Crystal & System & Theory & Remark & Result \\
\hline
the reaction SiF3CH3* → CH3* + SiF3* on Si/Ti-terminated C54-TiSi2(131) (axes a < b < c) & - & harmonic transition-state theory on RPBE//rev-vdW-DF2 & DFT didn't follow the whole path & base-10 logarithm of the forward reaction rate constant in s⁻¹ at 200 °C -3.3; base-10 logarithm of the forward reaction rate constant in s⁻¹ at 300 °C -0.8; base-10 logarithm of the forward reaction rate constant in s⁻¹ at 400 °C 1.0; 300 °C reverse rate constant per site at unit coverages, log10(k/s⁻¹) 0.6; log₁₀ of the surface reaction probability per collision from the gas phase at 300 °C -15.5 \\
CuI* decomposition into Cu* + I* on aluminum-terminated θ-CuAl$_2$(001) with 6.8 CH$_3$ per nm² already adsorbed & slab area 1.46 × 10⁻¹⁴ cm² per cell & harmonic transition-state theory on r2SCAN+rVV10//rev-vdW-DF2 & the same calculation in rev-vdW-DF2 missed its lab check on clean surfaces' barriers; the surface itself rearranges; the layer rearranges into a higher form than its reference, and a lower one may exist; no saddle, as the path falls straight to the products & base-10 logarithm of the forward reaction rate constant in s⁻¹ at 200 °C 12.2; base-10 logarithm of the forward reaction rate constant in s⁻¹ at 300 °C 12.2; base-10 logarithm of the forward reaction rate constant in s⁻¹ at 400 °C 12.2; log10 of the reactive sticking coefficient at 300 °C, neglecting site blocking by the layer 0.0 \\
reaction tmm* → CH2C(CH)CH2* + H* on Al/Cu-terminated η2-CuAl(001) (axes b < c < a) & tmm: trimethylenemethane & harmonic transition-state theory on rev-vdW-DF2 & this method missed its lab check on barriers & base-10 logarithm of the forward reaction rate constant in s⁻¹ at 200 °C -5.2; base-10 logarithm of the forward reaction rate constant in s⁻¹ at 300 °C -2.0; base-10 logarithm of the forward reaction rate constant in s⁻¹ at 400 °C 0.3; 300 °C reverse rate constant per site at unit coverages, log10(k/s⁻¹) 4.6 \\
CH$_3$C(C)CH$_2$(ads) → CH$_3$C(C)CH(ads) + H(ads) on RuAl(110) with mixed Al/Ru termination & - & harmonic transition-state theory on r2SCAN+rVV10//rev-vdW-DF2 & the same calculation in rev-vdW-DF2 missed its lab check on barriers; the slab's lower magnetic state isn't used & base-10 logarithm of the forward reaction rate constant in s⁻¹ at 200 °C 8.2; base-10 logarithm of the forward reaction rate constant in s⁻¹ at 300 °C 9.0; base-10 logarithm of the forward reaction rate constant in s⁻¹ at 400 °C 9.5; 300 °C reverse rate constant per site at unit coverages, log10(k/s⁻¹) 6.5 \\
cyclo[CH(SiI$_2$)CHCHCHCH]* → cyclo[CH(SiI)CHCHCHCH]* + I* over Si-terminated HfSi(210) in the b < c < a axis setting & - & harmonic transition-state theory on RPBE//rev-vdW-DF2 & - & base-10 logarithm of the forward reaction rate constant in s⁻¹ at 200 °C 12.3; base-10 logarithm of the forward reaction rate constant in s⁻¹ at 300 °C 12.4; base-10 logarithm of the forward reaction rate constant in s⁻¹ at 400 °C 12.4; 300 °C reverse rate constant per site at unit coverages, log10(k/s⁻¹) 9.3 \\
the reaction Si2Cl6* → 2 SiCl3* on Co/Si-terminated CoSi(100) precovered with 13.7 Si per nm² & 1.17 nm² cell & harmonic transition-state theory on RPBE//rev-vdW-DF2 & the barrier may be too low, as DFT didn't follow the whole path; DFT didn't follow the whole path; may be too fast, as any rise to the separated fragments isn't counted; the reactant is unbound in this method, so this means little & base-10 logarithm of the forward reaction rate constant in s⁻¹ at 200 °C 5.1; base-10 logarithm of the forward reaction rate constant in s⁻¹ at 300 °C 6.4; base-10 logarithm of the forward reaction rate constant in s⁻¹ at 400 °C 7.3 \\
decomposition of ScBr$_3$* to ScBr$_2$* and Br* on the Sc/Si-terminated (010) surface of ScSi indexed with c < a < b & - & harmonic transition-state theory on rev-vdW-DF2 & this method missed its lab check on barriers & base-10 logarithm of the forward reaction rate constant in s⁻¹ at 200 °C 5.4; base-10 logarithm of the forward reaction rate constant in s⁻¹ at 300 °C 6.7; base-10 logarithm of the forward reaction rate constant in s⁻¹ at 400 °C 7.6; 300 °C reverse rate constant per site at unit coverages, log10(k/s⁻¹) 11.0; log₁₀ of the surface reaction probability per collision from the gas phase at 300 °C 0.0 \\
reaction Ru(CH2CHCH2)2(cod)* → Ru(CH2CHCH2)(cod)* + CH2CHCH2* on Ru(0001) precovered with 1.9 CH2CHCH2 per nm² & 1.59 nm² cell, cod: 1,5-cyclooctadiene & harmonic transition-state theory on optB88-vdW//rev-vdW-DF2 & the same calculation in rev-vdW-DF2 missed its lab check on clean surfaces' barriers; the path may rise further; a lower path may have been missed; only an estimate, as no saddle converged; may be too fast, as any rise to the separated fragments isn't counted & base-10 logarithm of the forward reaction rate constant in s⁻¹ at 200 °C 7.8; base-10 logarithm of the forward reaction rate constant in s⁻¹ at 300 °C 8.8; base-10 logarithm of the forward reaction rate constant in s⁻¹ at 400 °C 9.4 \\
CH$_3$N(C)CHCO* fragmentation step giving CH$_3$N(C)CH* + CO* on an Co(0001) slab & - & harmonic transition-state theory on optB88-vdW//rev-vdW-DF2 & the same calculation in rev-vdW-DF2 missed its lab check on barriers & base-10 logarithm of the forward reaction rate constant in s⁻¹ at 200 °C 5.9; base-10 logarithm of the forward reaction rate constant in s⁻¹ at 300 °C 7.2; base-10 logarithm of the forward reaction rate constant in s⁻¹ at 400 °C 8.1; 300 °C reverse rate constant per site at unit coverages, log10(k/s⁻¹) 4.9 \\
(CH3)2NNH2(ads) → CH3N(CH2)NH2(ads) + H(ads) on Mo(110) at a N(CH3)2 precoverage of 4.5 nm⁻² & 1.12 nm² cell & harmonic transition-state theory on r2SCAN+rVV10//rev-vdW-DF2 & the same calculation in rev-vdW-DF2 missed its lab check on clean surfaces' barriers; the layer rearranges into a higher form than its reference, and a lower one may exist; the barrier may be too high, as the path starts above the reactants' lowest state; may be too fast, as any rise to the separated fragments isn't counted & base-10 logarithm of the forward reaction rate constant in s⁻¹ at 200 °C 4.9; base-10 logarithm of the forward reaction rate constant in s⁻¹ at 300 °C 6.2; base-10 logarithm of the forward reaction rate constant in s⁻¹ at 400 °C 7.2 \\
reaction NiCl* → Ni* + Cl* on Ni-terminated δ-Ni2Si(100) (axes b < a < c) precovered with 15.3 Si per nm² & slab area 1.05 × 10⁻¹⁴ cm² per cell & harmonic transition-state theory on r2SCAN+rVV10//rev-vdW-DF2 & the same calculation in rev-vdW-DF2 missed its lab check on clean surfaces' barriers; a bond is so stretched that an adsorbate may be little more than its pieces; the barrier may be far too high, as the path may not begin at the reactant's lowest pose & base-10 logarithm of the forward reaction rate constant in s⁻¹ at 200 °C 5.1; base-10 logarithm of the forward reaction rate constant in s⁻¹ at 300 °C 6.4; base-10 logarithm of the forward reaction rate constant in s⁻¹ at 400 °C 7.3 \\
reaction H2O2* → 2 OH* on Ir(111) precovered with 2.5 Me-amd per nm² & 1.61 nm² cell, Me-amd: N,N'-dimethylacetamidinate & harmonic transition-state theory on optB88-vdW//rev-vdW-DF2 & the same calculation in rev-vdW-DF2 missed its lab check on clean surfaces' barriers & base-10 logarithm of the forward reaction rate constant in s⁻¹ at 200 °C 10.5; base-10 logarithm of the forward reaction rate constant in s⁻¹ at 300 °C 10.8; base-10 logarithm of the forward reaction rate constant in s⁻¹ at 400 °C 11.0; 300 °C reverse rate constant per site at unit coverages, log10(k/s⁻¹) -8.4 \\
reaction MoCl* → Mo* + Cl* on Si-terminated Mo$_3$Si(110) precovered with 5.9 O per nm² & slab area 1.35 × 10⁻¹⁴ cm² per cell & harmonic transition-state theory on optB88-vdW//rev-vdW-DF2 & the same calculation in rev-vdW-DF2 missed its lab check on clean surfaces' barriers; the barrier may be too high, as the path starts above the reactants' lowest state; the layer rearranges into a higher form than its reference, and a lower one may exist & base-10 logarithm of the forward reaction rate constant in s⁻¹ at 200 °C 0.3; base-10 logarithm of the forward reaction rate constant in s⁻¹ at 300 °C 2.4; base-10 logarithm of the forward reaction rate constant in s⁻¹ at 400 °C 3.9 \\
reaction Cu(hfac)2* + H* → Cu(hfac)* + Hhfac* on Cu(111) & Hhfac: hexafluoroacetylacetone (enol), hfac: hexafluoroacetylacetonate & harmonic transition-state theory on optB88-vdW//rev-vdW-DF2 & the same calculation in rev-vdW-DF2 missed its lab check on barriers; a lower path, on which other bonds change too, may exist; a lower minimum lies just before the saddle; only an estimate, as no saddle converged & base-10 logarithm of the per-site forward rate constant in s⁻¹ at 200 °C and unit coverages 2.0; base-10 logarithm of the per-site forward rate constant in s⁻¹ at 300 °C and unit coverages 4.0; base-10 logarithm of the per-site forward rate constant in s⁻¹ at 400 °C and unit coverages 5.4 \\
CFO(a) → CO(a) + F(a) on the Rh(100) facet & - & harmonic transition-state theory on optB88-vdW//rev-vdW-DF2 & the same calculation in rev-vdW-DF2 missed its lab check on barriers; the saddle is mainly another motion than the bond's breaking & base-10 logarithm of the forward reaction rate constant in s⁻¹ at 200 °C 8.9; base-10 logarithm of the forward reaction rate constant in s⁻¹ at 300 °C 9.8; base-10 logarithm of the forward reaction rate constant in s⁻¹ at 400 °C 10.4; 300 °C reverse rate constant per site at unit coverages, log10(k/s⁻¹) 1.0 \\
NbI$_5$* → NbI$_4$* + I* on the Si-terminated NbSi$_2$(10$\bar{1}$2) surface with 6.5 CH$_3$/nm² preadsorbed & slab area 1.53 × 10⁻¹⁴ cm² per cell & harmonic transition-state theory on rev-vdW-DF2 & this method missed its lab check on clean surfaces' barriers; the surface itself rearranges; includes a transfer of charge that depends on the cell, and is probably overstated; the barrier may be far too high, as the path may not begin at the reactant's lowest pose; the layer rearranges into a higher form than its reference, and a lower one may exist; may include a further rebuilding of the surface; may be too fast, as any rise to the separated fragments isn't counted & base-10 logarithm of the forward reaction rate constant in s⁻¹ at 200 °C -9.9; base-10 logarithm of the forward reaction rate constant in s⁻¹ at 300 °C -6.2; base-10 logarithm of the forward reaction rate constant in s⁻¹ at 400 °C -3.6 \\